Computed values

## CdHgSe2 (I-42d)
B1WC results
theoretical minimum direct energy gap: 0.599 eV

## C8H18N2Se4 (C2/m), on the lattice of C8H18N2S4
HSE12s results
theoretical band gap: 2.2 eV

## CoFeSiTi (P4_222, tetragonal)
PET-OMat-S (machine-learned potential) results
enthalpy of formation: -0.5 eV per atom

## BiCa2O6Ta (C2/m, monoclinic)
SCAN results
me*: 0.47 m_0